Computed values

We ran GGA-PBEsol on luzonite-type Ga3InP4 (remark: without LO-TO splitting) and found that its top optical phonon is 357 cm⁻¹.

We ran GGA-PBE on TlCsFBr in P4mm and found that its energy of formation is -1.8 eV per atom.